Compound, Symmetry, System, Method, Shortest carbon-zirconium distance [angstrom], d(C–nearest ideal Zr site) [angstrom]
Zr, P63/mmc, "interstitial C, most stable site, C next to 6 Zr", r2SCAN, 2.27, 2.27